First-principles data

Ba3InO in Pm-3m by LAK → density of states within about 0.2 eV of the Fermi level 0.984 states/eV per atom